r²SCAN on HSE06 geometries run on α-quartz SiO2 (P3221), N on O's site next to Zr on Si's site, charge +2, spin 1/2, about C1 symmetry, nucleus: N with 1 O at 1.32 Å, 1 Si at 1.79 Å and 1 Zr at 2.17 Å, part of the defect and with the most spin finished: e²Qq/h (¹⁴N) = -5.64 MHz, ∫(ρ↑ − ρ↓) dV over the atom's Voronoi cell = 0.605 electrons